{"compound": "initially bare Ir(100), after adsorbing 3.4 H per nm²", "system": "1.18 nm² cell", "method": "r2SCAN+rVV10", "remark": "from a provisional projection", "mean ICOHP of the intact Ir–Ir back bonds before modification, for surface Ir bonded to 2 H of the added atoms [eV]": -1.62, "bond-averaged ICOHP for intact back bonds from surface Ir with 2 added H to neighboring Ir, after modification [eV]": -1.44}